Computed values

compound & symmetry & case & theory & result \\
\hline
orthorhombic ScNiH$_{4}$ & Cmc2$_{1}$ & - & isotropic Eliashberg theory in r²SCAN & r2SCAN superconducting transition temperature from isotropic Eliashberg theory including any spin-orbit correction 0.2 K \\
rhombohedral Sc$_{5}$SeS$_{4}$ & R$\bar{3}$m & - & isotropic Eliashberg theory in r²SCAN & r2SCAN superconducting transition temperature from isotropic Eliashberg theory including any spin-orbit correction 7.9 K \\
orthorhombic Ho$_{3}$GeSe$_{2}$ & Immm & - & isotropic Eliashberg theory in r²SCAN & r2SCAN superconducting transition temperature from isotropic Eliashberg theory including any spin-orbit correction 0.0 K \\
BaAgGe & P63/mmc & spin-orbit: if heavy & isotropic Eliashberg theory in r²SCAN & r2SCAN superconducting transition temperature from isotropic Eliashberg theory including any spin-orbit correction 0.8 K \\
La2Rh2Zn & C2/c & - & isotropic Eliashberg theory in r²SCAN & r2SCAN superconducting transition temperature from isotropic Eliashberg theory including any spin-orbit correction 1.1 K \\
hexagonal AuSb & P6$_{3}$/mmc & spin-orbit: if heavy & Eliashberg theory (on r²SCAN's linear response, with PBEsol's spin-orbit correction) & r2SCAN superconducting transition temperature from isotropic Eliashberg theory including any spin-orbit correction 3.1 K; T$_{c}$ (anisotropic Eliashberg, r2SCAN, any SOC correction included) 3.1 K; electron-phonon coupling constant λ 0.82; α²F-weighted log-average phonon energy from r2SCAN, including any correction for SOC 7.1 meV; γ (r2SCAN, with SOC correction if any) 3.57 mJ/(mol K²); clean-limit λ$_{L}$ (r2SCAN, SOC-corrected where applicable) 37 nm \\
orthorhombic Y$_{3}$S$_{4}$ & Cmmm & - & isotropic Eliashberg theory in r²SCAN & r2SCAN superconducting transition temperature from isotropic Eliashberg theory including any spin-orbit correction 0.0 K \\
Y2AlGe3 & Pnma & - & isotropic Eliashberg theory in r²SCAN & r2SCAN superconducting transition temperature from isotropic Eliashberg theory including any spin-orbit correction 3.6 K \\
orthorhombic MoNiB$_{2}$ & Pnma & spin-orbit: if heavy & isotropic Eliashberg theory in r²SCAN & r2SCAN superconducting transition temperature from isotropic Eliashberg theory including any spin-orbit correction 0.0 K \\
TiTa6W5 & Amm2 & spin-orbit: if heavy & Eliashberg theory (on r²SCAN's linear response, with PBEsol's spin-orbit correction) & r2SCAN superconducting transition temperature from isotropic Eliashberg theory including any spin-orbit correction 1.5 K; T$_{c}$ (anisotropic Eliashberg, r2SCAN, any SOC correction included) 1.7 K; electron-phonon coupling constant λ 0.54; logarithmic average phonon frequency ω$_{log}$ 14.5 meV; γ (r2SCAN, with SOC correction if any) 38.96 mJ/(mol K²); clean-limit λ$_{L}$ (r2SCAN, SOC-corrected where applicable) 41 nm \\
Er3RhZn2 & P-3m1 & - & isotropic Eliashberg theory in r²SCAN & r2SCAN superconducting transition temperature from isotropic Eliashberg theory including any spin-orbit correction 0.3 K \\
Y3InN & Pm-3m & - & isotropic Eliashberg theory in r²SCAN & r2SCAN superconducting transition temperature from isotropic Eliashberg theory including any spin-orbit correction 0.0 K \\